First-principles data

optB86b-vdW gives a sheet of HfSn3Se6S2 (+1.5% biaxial strain in its plane) an ionization potential of 6.32 eV.